{"compound": "the aqueous equilibrium [VO(OH)3] + C6H8O7 ⇌ [VO(C6H6O7)(OH)(H2O)] + H2O", "system": "ligand, in any protonation state: citrate", "method": "PBE0-D3(BJ)/SMD//B3LYP-D4 with 12 explicit outer waters", "remark": "not checked against measurements, and ωB97M-V/SMD's mean absolute error on binding constants is 2.5 log units", "log10(K_eq) at T = 25 °C": 2.4}